Calculated properties

[r²SCAN] ScB7N8 (space group No. 8), neutral point defect V_N (site 7 of 8), 48-atom supercell (remark: doubtful): net spin magnetisation per cell = 1 μ_B
[GGA-PBE] SnSSe (space group No. 156), point defect Nb_Sn (site 2 of 2), dopant: Nb, 12.5% (remark: doubtful: the moment doesn't fit the electron count, so bands are partly filled on this k-mesh): net spin magnetisation per cell = 0.556 μ_B, largest local magnetic moment (spin contribution) = 0.290 μ_B
[GGA-PBEsol] ZnSiO3 (space group No. 44), point defect N_O (site 3 of 4), substitution level 1/30: net spin magnetisation per cell = 1 μ_B, largest local magnetic moment (spin contribution) = 0.468 μ_B
[GGA-PBE] Si3Ge9N16 (space group No. 1), point defect Al_Ge (site 2 of 9), substitution level 1/9 (remark: doubtful: the moment doesn't fit the electron count, so bands are partly filled on this k-mesh): net spin magnetisation per cell = 0.514 μ_B, largest local magnetic moment (spin contribution) = 0.145 μ_B
[BLYP] MnCr2O4 (space group No. 109), neutral point defect V_O (site 2 of 2), 28-atom supercell: net spin magnetisation per cell = 0.000 μ_B, largest local magnetic moment (spin contribution) = 4.425 μ_B
[r²SCAN] BaSrTiSnO6 (space group No. 25), neutral point defect V_O (next to 1 Ti), 30-atom supercell: net spin magnetisation per cell = 2 μ_B, largest local magnetic moment (spin contribution) = 0.393 μ_B
[MS2] Cd2Zn3S4Se (space group No. 160), point defect As_S (site 1 of 4), dopant: As, 25% (remark: doubtful): net spin magnetisation per cell = 0.306 μ_B, largest local magnetic moment (spin contribution) = 0.137 μ_B
[LDA] luzonite-type In3GaAs4 (space group No. 215), neutral point defect V_In, 32-atom supercell (remark: doubtful): net spin magnetisation per cell = 0.111 μ_B, largest local magnetic moment (spin contribution) = 0.006 μ_B
[GGA-PBEsol] Ba2SrTi3O9 (space group No. 99), neutral point defect V_Ba (site 1 of 2), 30-atom supercell (remark: doubtful: the moment doesn't fit the electron count, so bands are partly filled on this k-mesh): net spin magnetisation per cell = 1.009 μ_B, largest local magnetic moment (spin contribution) = 0.087 μ_B
[GGA-PBEsol] TiNbCo4 (space group No. 216), point defect Hf_Nb, substitution level 1/4 (remark: doubtful): net spin magnetisation per cell = 4.447 μ_B, largest local magnetic moment (spin contribution) = 0.313 μ_B
[WC] MgO, point defect Sb_Mg, substitution level 1/16: net spin magnetisation per cell = 0.952 μ_B, largest local magnetic moment (spin contribution) = 0.290 μ_B
[PBE+D3(BJ)] NiPS3 (space group C2/m), Cl substituting for S (site 1 of 2), 1 in 18 (remark: doubtful): net spin magnetisation per cell = 0.086 μ_B, largest local magnetic moment (spin contribution) = 1.080 μ_B
[WC] MgCdTe2 (space group No. 160), point defect Ga_Cd, substitution level 1/7 (remark: doubtful): net spin magnetisation per cell = 0.230 μ_B, largest local magnetic moment (spin contribution) = 0.049 μ_B
[LDA] AlGaO3 (space group No. 161), neutral point defect V_Ga, 40-atom supercell: net spin magnetisation per cell = 3 μ_B, largest local magnetic moment (spin contribution) = 0.508 μ_B
[GGA-PBEsol] Al3P2As (space group No. 156), point defect Ti_Al (next to 4 P), substitution level 1/12: net spin magnetisation per cell = 0.997 μ_B, largest local magnetic moment (spin contribution) = 0.710 μ_B
[HSE] GaAlAsSb (space group No. 156), point defect Cd_Al, substitution level 1/9: net spin magnetisation per cell = 1 μ_B, largest local magnetic moment (spin contribution) = 0.078 μ_B
[revPBE+D3(BJ)] inverse perovskite LiBaF3, neutral point defect F_i, 40-atom supercell: net spin magnetisation per cell = 1 μ_B, largest local magnetic moment (spin contribution) = 0.410 μ_B
[PBE+rVV10L] ZrSi3O8 (space group P3), neutral Si vacancy (site 3 of 3), 36-atom cell: net spin magnetisation per cell = 2 μ_B, largest local magnetic moment (spin contribution) = 0.491 μ_B
[GGA-PBE] rutile-type MnF2, point defect Ni_Mn, substitution level 1/8: net spin magnetisation per cell = 3 μ_B, largest local magnetic moment (spin contribution) = 4.886 μ_B
[GGA-PBE] Li2NbAsO6 (space group R3), W substituting for Nb, 1 in 4 (remark: doubtful: the moment doesn't fit the electron count, so bands are partly filled on this k-mesh): net spin magnetisation per cell = 0.852 μ_B, largest local magnetic moment (spin contribution) = 0.185 μ_B
[PBE+U] TiO2 (space group P6422), F substituting for O, 16.7% F: net spin magnetisation per cell = 1 μ_B, largest local magnetic moment (spin contribution) = 0.504 μ_B
[optB88-vdW] MgCdZnTe3 (space group P3m1), Sb substituting for Te (next to 4 Cd), 1 in 18 (remark: doubtful: the moment doesn't fit the electron count, so bands are partly filled on this k-mesh): net spin magnetisation per cell = 0.555 μ_B, largest local magnetic moment (spin contribution) = 0.192 μ_B
[HSE] TiPBr (space group No. 156), point defect Si_P, substitution level 1/9: net spin magnetisation per cell = 1 μ_B, largest local magnetic moment (spin contribution) = 0.149 μ_B
[r²SCAN] SiGe (space group P-1), Co substituting for Si (next to 1 Ge and 3 Si), 1 in 16 (remark: doubtful): net spin magnetisation per cell = 1 μ_B